Computed values

We ran SevenNet-0 (machine-learned potential) on tetragonal BiO6Sr2Ti (P4/mmm) and found that its G_VRH is 69.82 GPa, its modulus of elasticity (Hill average) is 176.5 GPa, its second-order elastic constant C11 is 250.2 GPa, its second-order elastic constant C12 is 54.48 GPa, its second-order elastic constant C13 is 64.34 GPa and its second-order elastic constant C33 is 255.6 GPa. We ran PET-OMAD-S (machine-learned potential) on rhombohedral Al2Ga3InN6 (R3) and found that its G_VRH is 94.86 GPa, its modulus of elasticity (Hill average) is 240.9 GPa, its second-order elastic constant C11 is 318.1 GPa, its second-order elastic constant C12 is 122.5 GPa, its second-order elastic constant C13 is 89.00 GPa and its second-order elastic constant C33 is 334.9 GPa. When BeCd2HgS4 (Pm) is calculated with PET-OMAD-S (machine-learned potential), the G_VRH is 22.08 GPa and the modulus of elasticity (Hill average) is 59.46 GPa. We ran SevenNet-l3i5+D3(BJ) (machine-learned potential) on rhombohedral ordered In0.5Al1.5O3 (R3) and found that its G_VRH is 110.9 GPa, its modulus of elasticity (Hill average) is 282.6 GPa, its second-order elastic constant C11 is 395.3 GPa, its second-order elastic constant C12 is 162.1 GPa, its second-order elastic constant C13 is 110.0 GPa and its second-order elastic constant C33 is 340.0 GPa.